DFT results

r²SCAN+rVV10 gives a free-standing (001) film of 6 cation layers cut from tetragonal (P42/nmc) HfO2 (indexed on a 3.6 × 3.6 × 5.2 Å cell, with 4 H2O taken up on each face per 25 Å² cell) (remark: not checked against measurements; the film left that phase as it relaxed, and what it became depends on the search; some molecules are loosely bound and turn easily; sensitive to the arrangement of H) an average bond length of 3-fold coordinated O at the surface with the lower vacuum level of 2.12 Å, a ⟨q_Bader⟩ of O bound to 3 cations at the lower-E_vac surface of -1.33 e, an average bond length of OH bonded to 1 cation on the surface with the lower vacuum level of 2.14 Å, a mean QTAIM charge of OH bonded to 1 cation at the surface with the lower vacuum energy level of -0.70 e, an average bond length of OH bonded to 2 cations on the surface with the lower vacuum level of 2.13 Å and a mean net charge per OH from Bader analysis (bound to 2 cations, lower-vacuum-level face) of -0.67 e.
r²SCAN+rVV10 predicts that a t-ZrO2 (100) slab in vacuum (P42/nmc, 8 cation layers) (indices based on a 3.6 × 3.6 × 5.2 Å unit cell, bare surfaces) (remark: not checked against measurements; the film left that phase as it relaxed, and what it became depends on the search) has a mean cation–O bond length for 3-coordinate O at the surface of 2.15 Å and an average Bader charge of 3-fold coordinated surface O of -1.32 e.
r²SCAN+rVV10 gives a free-standing (11-20) film of 11 cation layers cut from wurtzite (P63mc) ZnO (bare) (remark: not checked against measurements) a mean cation–O bond length for 3-coordinate O at the surface of 1.89 Å and an average Bader charge of 3-fold coordinated surface O of -1.21 e.
r²SCAN+rVV10 gives an unsupported (011) nanosheet comprising 8 cationic layers of orthorhombic Pca21-Hf0.5Zr0.5O2 (P ∥ c, alt. Hf/Zr planes, O swapped for 2 F on both sides, 3× per side per 37 Å²) (remark: not checked against measurements) an average bond length d_avg of O coordinated to 3 metal atoms at the surface with negative polarization charge of 2.06 Å and a mean atoms-in-molecules (AIM) charge per O atom bonded to 3 cations at the negative (P−) polar face of -1.27 e.